Calculated properties

Cu on Al sites at the coincidence-matched interface of Si-terminated 3C-SiC(111) with Al<sub>3</sub>Sc(111), most stable site, solute coverage 1 atom per 1.16 nm², 4:13 coincidence cell, 13.9° rotation, SiC strained 4.1% and 4.1% | DFT (r2SCAN) (remark: an idealized interface, with no sites tried inside the SiC) | atomic volume of the Cu solute (Voronoi) 17.0 Å^3